Computed values

r²SCAN ΔSCF on r²SCAN+rVV10 geometries run on a-InGaZnO4 (6.9 OH/nm²), C atom (bonded to 2 H and C, and to O of the surface) of intact adsorbed C2H4, adsorption density 0.86 nm⁻² (remark: not checked against measurements; one small patch, and a learned potential made the glass; the surface is metastable, as it has a lower form; a bond of the surface opens) finished: C 1s BE shift (reference: C attached to C and 2 H in C2H4 vapor) = 0.24 eV, initial-state contribution to the C 1s core-level shift relative to C bonded to 2 H and C in gas-phase C2H4 = 1.59 eV, final-state contribution to the C 1s core-level shift relative to C bonded to 2 H and C in gas-phase C2H4 = -1.35 eV
r²SCAN ΔSCF on r²SCAN+rVV10 geometries run on hydroxylated α-Al2O3(0001) termination with 15.3 μ-OH/nm², C atom (bonded to 2 H, C and In; one of 3 alike) of intact adsorbed InEt3, adsorption density 0.73 nm⁻² (remark: not checked against measurements) finished: core-level C 1s binding-energy shift (relative to C bonded to 2 H, C and In in gaseous InEt3) = -1.36 eV, initial-state part of the C 1s shift (relative to C bonded to 2 H, C and In in gaseous InEt3) = -0.55 eV, final-state (screening) part of the C 1s shift (relative to C bonded to 2 H, C and In in gaseous InEt3) = -0.81 eV
r²SCAN ΔSCF on r²SCAN+rVV10 geometries run on clean Al(111), C atom (bonded to 2 C and O) of intact adsorbed acetylacetone (enol), adsorption density 0.91 nm⁻² (remark: not checked against measurements) finished: core-level C 1s binding-energy shift (relative to C bonded to O and 2 C in gaseous Hacac, 1.25, 1.43 and 1.50 Å from its heavy neighbours, after adding the adsorbate-free surface's work function) = -3.08 eV, initial-state part of the C 1s shift (relative to C bonded to O and 2 C in gaseous Hacac, 1.25, 1.43 and 1.50 Å from its heavy neighbours, after adding the adsorbate-free surface's work function) = -0.35 eV, final-state (screening) part of the C 1s shift (relative to C bonded to O and 2 C in gaseous Hacac, 1.25, 1.43 and 1.50 Å from its heavy neighbours, after adding the adsorbate-free surface's work function) = -2.73 eV
RPBE ΔSCF on r²SCAN+rVV10 geometries run on bare Co(0001), C atom (bonded to H and 2 C, and to 2 Co of the surface) of intact adsorbed acetylacetone (enol), coverage 1.19 per nm² (remark: not checked against measurements) finished: core-level C 1s binding-energy shift (relative to C bonded to H and 2 C in gaseous Hacac, after adding the adsorbate-free surface's work function) = -0.75 eV
PBEsol ΔSCF on r²SCAN+rVV10 geometries run on bare (100)-oriented silicon surface with asymmetric dimers in a primitive (2×2) pattern, C atom (bonded to 3 H and N; one of 6 alike) of intact adsorbed SiH(NMe2)3, adsorption density 0.85 nm⁻² (remark: not checked against measurements; at best metastable, as a reacted form is lower) finished: C 1s XPS chemical shift vs. gas-phase SiH[N(CH3)2]3 (C bonded to 3 H and N) = 1.38 eV
RPBE ΔSCF on r²SCAN+rVV10 geometries run on 1 ML H(fcc)/Ru(0001), C atom (bonded to 3 H and C; one of 2 alike) of intact adsorbed 3-hexyne, adsorption density 0.99 nm⁻² (remark: not checked against measurements; at best metastable, as a reacted form is lower; a bond of the surface opens) finished: core-level C 1s binding-energy shift (relative to C bonded to 3 H and C in gaseous hexyne, after adding the adsorbate-free surface's work function) = -1.06 eV
r²SCAN ΔSCF on r²SCAN+rVV10 geometries run on SiO2(101) (α-cristobalite, OSiMe3: 2.4 nm⁻², OH: 2.4 nm⁻²), C atom (in C2H4O; bonded to H, O and C, and to C of the surface) of reacted MeCHO (turned into C3H7O (with CH3 from the slab, on Si)), adsorption density 0.61 nm⁻² (remark: not checked against measurements; one of several forms of this termination; other products may be lower) finished: core-level C 1s binding-energy shift (relative to C bonded to H, O and C in gaseous MeCHO) = -2.43 eV, initial-state part of the C 1s shift (relative to C bonded to H, O and C in gaseous MeCHO) = -0.86 eV, final-state (screening) part of the C 1s shift (relative to C bonded to H, O and C in gaseous MeCHO) = -1.57 eV
r²SCAN ΔSCF on r²SCAN+rVV10 geometries run on hydroxylated m-HfO2(-111) slab with 2.3 singly coordinated and 2.3 bridge-bonded OH groups per nm² of surface, C atom (in C8H21HfN2O; bonded to 2 H, N and C; one of 4 alike) of the adsorbed product of the step O-Hf(NEt2)3* + H2O → O-Hf(NEt2)2(OH)* + HNEt2 (earlier: Hf(NEt2)4 binds at O-H and loses NEt2 as HNEt2), adsorption density 0.76 nm⁻² (remark: not checked against measurements; the product may have lower forms) finished: core-level C 1s binding-energy shift (relative to C bonded to 2 H, N and C in gaseous Hf(NEt2)4) = 0.11 eV, initial-state part of the C 1s shift (relative to C bonded to 2 H, N and C in gaseous Hf(NEt2)4) = 0.67 eV, final-state (screening) part of the C 1s shift (relative to C bonded to 2 H, N and C in gaseous Hf(NEt2)4) = -0.56 eV